beta-Al2TiO5 [Cmcm] was studied in HSE06, where its lattice thermal conductivity along b at 300 K by the Boltzmann equation in HSE06 equals 12.59 W/(m K), its lattice thermal conductivity along c at 300 K by the Boltzmann equation in HSE06 equals 11.34 W/(m K), its free path beyond which half of the heat is carried at 300 K by the Boltzmann equation in HSE06 equals 99.4 nm, its mean lattice thermal conductivity with one isotope of each element at 300 K by the Boltzmann equation in HSE06 equals 11.46 W/(m K), its share of the heat-carrying phonons' scattering that is by four-phonon collisions at 300 K by the Boltzmann equation in HSE06 equals 10.0 % and its lattice thermal conductivity in its best direction at 300 K by the Boltzmann equation in HSE06 equals 12.59 W/(m K). In experiments on it, the thermal conductivity is 2 W/(m K) (orthorhombic, ceramic, 293 K).